HISS predicts that TaRuNiAl (F-43m) (remark: doubtful: the average over energy may be far from the value at the Fermi level itself, and can even change the other way) has an electronic density of states near the Fermi level (within about 0.2 eV) of 0.532 states/eV per atom.

HSE06 gives Sc2CdGa (Fm-3m) (constrained to the Sc2ZnGa lattice) (remark: without LO-TO splitting) a highest optical phonon frequency at Γ of 250 cm^-1.

SevenNet-0 (machine-learned potential) gives Rb3AsO4 (P63) a formation enthalpy of -1.67 eV/atom. Measurements on Rb3AsO4 (phase not stated) find a formation enthalpy of -1669 kJ/mol (single crystal, 298.15 K).

HSE06 gives V2H (I41/amd) a V/N of 9.3 Å^3/atom.

PBEsol gives LiICl (P1) a calculated band gap of 1.60 eV.

rVV10 gives ZrSn2S2Se4 (C2/m) a V/N of 25.9 Å^3/atom.

HSE06 gives Hf2Pd2LiAg (Amm2) a formation enthalpy of -0.49 eV/atom.

r²SCAN predicts that hexagonal NbB2 ((10-10) biaxial strain, ε = +1.6%) has a softest optical mode frequency at q = 0 (negative if unstable) of 386.8 cm^-1.

r2SCAN+D3(BJ) gives NaBVO4 (I-4) a net magnetization of 0.14 μ_B/atom.

DD-r2SCANH predicts that CaZn2O3 (P63mc) has a calculated direct band gap of 3.959 eV.

r²SCAN predicts that Hf2NbNi6Ga3 (Immm) has an electronic density of states near the Fermi level (within about 0.4 eV) of 0.637 states/eV per atom and a highest Gamma-point phonon wavenumber of the calculated cell of 232.9 cm^-1.

rVV10 gives H2AsPZrO6 (P3m1) (remark: doubtful: the cell and its end members may not have kept one structure) a mixing energy relative to H2P2ZrO6 and H2As2ZrO6 in the P-3m1 structure of 2.838 meV per atom.